r²SCAN predicts that Sc-substituted GaP (F-43m, 3.12% Sc occupancy on the Ga site, 7.7×10²⁰ cm⁻³) (periodically repeated neutral dopants, lattice constants fixed at the undoped r2SCAN values, no SOC) (remark: not checked against measurements) has a mean energy of the Sc d level in the conduction band (above the valence band edge) of 2.31 eV, a bottom of the Sc d level in the conduction band (above the valence band edge) of 1.84 eV, a top of the Sc d level in the conduction band (above the valence band edge) of 3.25 eV, a filling of the Sc d level in the conduction band of 0.0 % and a share on Sc of the Sc d level in the conduction band of 43 %.